Simulation summary

Formula & Case & Method & d(H–As) to the closest As atom [Å] & d(H–In) to the closest In atom [Å] & H–In distance (2nd to 4th nearest In atoms) [Å] \\
\hline
zinc-blende indium(III) arsenide & interstitial H atom (H$_{i}$), in the q = +1 charge state & GGA-PBEsol & 1.55 & 2.12 & 3.34 \\